GFN1-xTB (tight binding) gives 4H-SiC (space group P63mc) (started as P63mc (form 1)) a relative energy E_rel (reference: R3m structure) of 4.22 meV per atom.